Computed values

Q: What does MACE-MPA-0 (machine-learned potential) give for IrLiSe2 (space group P-3m1)?
A: The shear modulus (Hill average) is 24.72 GPa, the Young's modulus (Hill average) is 62.61 GPa, the elastic constant C11 is 142.3 GPa, the elastic constant C12 is 60.33 GPa, the elastic constant C13 is 25.85 GPa and the elastic constant C33 is 29.73 GPa.